Calculated properties

1. adsorbed NH on bare W(110), adsorbed as the whole molecule, 0.88 per square nanometre: RPBE minimum N-W distance between adsorbate N and surface W 2.12 Å